First-principles data

HSE06 ΔSCF on r2SCAN+rVV10 geometries run on OH-terminated amorphous SiO2 (4.1 OH nm⁻²), C atom (in a molecule with no bond to the surface; bonded to 2 H, N and C; one of 3 alike) of intact adsorbed NEt3, θ = 0.69 nm⁻² (remark: not checked against measurements; one small patch, and a learned potential made the glass; the surface is metastable, as it has a lower form; at best metastable, as a reacted form is lower) finished: core-level C 1s binding-energy shift (relative to C bonded to 2 H, N and C in gaseous NEt3) = 0.24 eV
PBEsol ΔSCF on r2SCAN+rVV10 geometries run on clean (110) surface of molybdenum, C atom (bonded to H and 2 C, and to Mo of the surface; one of 2 alike) of intact adsorbed RuCp2, θ = 0.89 nm⁻² (remark: not checked against measurements; partly dissociated, with a bond stretched by over 18%) finished: core-level C 1s binding-energy shift (relative to C bonded to H, 2 C and Ru in gaseous RuCp2, after adding the adsorbate-free surface's work function) = -1.52 eV